Calculations on SrFeGa₄ (Pmma) with r²SCAN yield a net magnetic moment μ of 0.00 μB/atom.
Calculations on lanthanum trifluoride (LaF₃) (P6₃/mmc) with r²SCAN yield an E_hull of 19 meV per atom, a cohesive energy Ec of 6.13 eV per atom and a mass density of 5.92 g cm⁻³. Experiment gives LaF3 (P-3c1) a cohesive energy of 6.13 eV per atom (heats of formation) and a density of 5.94 g/cm³ (given as specific gravity).